DFT results

H2O adsorbed on a Si–Si dimer of the Si(100) surface under +1% strain; CCSD(T) embedded in MP2; binding energy for molecular adsorption: 0.553 eV; H-shift barrier: 0.201 eV; binding energy for dissociative chemisorption: 2.85 eV; energy released by dissociation (−ΔE_diss): 2.30 eV
AsH3 at a Ge dimer site on Si(100); CCSD(T) embedded in MP2; binding energy for molecular adsorption: 0.631 eV; H-shift barrier: 0.560 eV; binding energy for dissociative chemisorption: 2.35 eV; energy released by dissociation (−ΔE_diss): 1.71 eV
CH3SeH adsorbed on a Sn–Ge dimer of the Ge(100) surface under −3% strain; PySCF (PBE-D3); binding energy for molecular adsorption: 0.723 eV; H-shift barrier: 0.163 eV; binding energy for dissociative chemisorption: 1.87 eV; energy released by dissociation (−ΔE_diss): 1.15 eV
(CH3)2PH adsorbed on a Sn–Si dimer of the Si(100) surface under −3% strain; CCSD(T) embedded in MP2; binding energy for molecular adsorption: 1.03 eV; H-shift barrier: 1.00 eV; binding energy for dissociative chemisorption: 2.10 eV; energy released by dissociation (−ΔE_diss): 1.07 eV